When CaRbCsI4 (I4mm) is calculated with DFT (LDA), the hole mass (harmonic mean over directions) is 1.399 m_e.
We ran DFT-PBEsol on Cu3Rh2IrMg6 (C2/m) (12 GPa) and found that its lowest optical phonon at the zone centre (negative if imaginary) is 66.25 cm⁻¹.
We ran DFT-r2SCAN on Mo2N (Pmmn) and found that its lattice constant a is 2.880 Å, its lattice constant b is 4.187 Å, its lattice constant c is 5.948 Å, its density is 9.535 g/cm³, its mean distance to the nearest neighbour is 2.115 Å and its mean distance from Mo to its 2 nearest neighbours is 2.117 Å. As measured, Mo2N (phase not stated) has a density of 9.46 g/cm³.
We ran DFT-r2SCAN on fluorite-type In2Pt (+2.4% (111) biaxial strain, out-of-plane dimension fixed) (remark: without LO-TO splitting) and found that its top optical phonon is 124 cm-1.
When WO3 (P-42_1m) ((100)-plane biaxial strain: -2.25%) is calculated with HISS, the calculated band gap is 3.3 eV. Experiment gives WO3 (P21/c) a band gap of 2.7 eV (n-type).
We ran DFT-PBEsol on Pd2B (Pnnm) (-3.6% (100) biaxial strain, out-of-plane dimension fixed) (remark: without LO-TO splitting) and found that its top optical phonon is 668 cm-1.
We ran DFT-r2SCAN on La2O2ClI (P4mm) and found that its volume is 23 Å³/atom.
We ran DFT-r2SCAN on Rb2In2PbSn (P4mm) (+1.8% shear strain between [001] and [110]) and found that its energy relative to the unstrained cell is 0.252 meV/atom and its shear stress is 0.125 GPa.